DFT results

compound; symmetry; case; measured; functional; remark; result
Hf2WVO8; C2/m; -; -; MACE-MPA-0 (machine-learned potential); -; volume 12 Å³/atom
In3Sc2AlN6; P31m; -; -; DFT (LDA); doubtful; hole mass (harmonic mean over directions) 0.639 m_e
AuAsTe2; P3m1; -; -; DFT-PBE; -; theoretical smallest direct gap 0.222 eV
BiSbTe3; -; 2D sheet, in-plane uniaxial ε = +1.5%, ⊥ shortest lattice translation, other dimensions kept constant; -; DFT-PBEsol; -; ionization energy 5.2 eV
rhombohedral InGaPAs; R3m; (0001)-plane biaxial strain: -0.5%; -; DFT-PBE; -; "energy relative to the unstrained cell 0.578 meV/atom; mean in-plane stress, positive in tension -0.674 GPa"
Mn2PBr; P3m1; -; -; DFT (LDA); -; "mean Fermi velocity 1.733 10⁵ m/s; largest spin moment on one atom 3.583 μB"
monoclinic ordered Si2.5Ge0.5N4; Cc; (001)-plane biaxial strain: -1%; -; CHGNet 0.3.0 (machine-learned potential); -; volume 11 Å³/atom
trigonal LiAu2; P-3m1; +3.6% equibiaxial strain in (0001), other strain components zero; -; DFT-PBEsol; -; "mean distance to the nearest neighbour 2.740 Å; shortest distance from Li to its first shell of neighbours 2.740 Å; longest distance from Li to its first shell of neighbours 2.926 Å"
GaTe; -; 2D sheet, in-plane uniaxial ε = +4%, ⊥ shortest lattice translation, other dimensions kept constant; -; DFT-PBEsol; -; theoretical smallest direct gap 1.592 eV
rock-salt BaSe; Fm-3m; -0.75% biaxial strain in the (001) plane; unstrained BaSe (B1, Fm-3m): density = 5.02 g/cm³; DFT-PBEsol; -; "density 5.112 g/cm³; mean distance to the nearest neighbour 3.265 Å; shortest distance from Se to its first shell of neighbours 3.265 Å; longest distance from Se to its first shell of neighbours 3.296 Å; strain normal to the (001) plane 0.210 %"
In2YAl3N6; Cm; -0.5% biaxial strain in the (001) plane; -; DFT-PBEsol; -; volume 13 Å³/atom
rhombohedral Sc2InGaS6; R3; -; -; SevenNet-0 (machine-learned potential); -; formation energy -1.2 eV/atom
hexagonal HfMoN2; P-6m2; (11-20)-plane biaxial strain: +0.5%; -; CHGNet 0.3.0 (machine-learned potential); -; "energy relative to the unstrained cell 0.300 meV/atom; mean in-plane stress, positive in tension 1.021 GPa"
orthorhombic PtRu6CuAl8; Pmmm; -; -; DFT-PBE; -; density of states within about 0.4 eV of the Fermi level 0.497 states/eV per atom
TbNi9Si4; I4/mcm; -; -; DFT-PBE; -; volume 12 Å³/atom
rock-salt ScN; Fm-3m; -1.2% uniaxial strain along [110]; -; DFT-PBE; -; lowest optical phonon at the zone centre (negative if imaginary) 273.0 cm⁻¹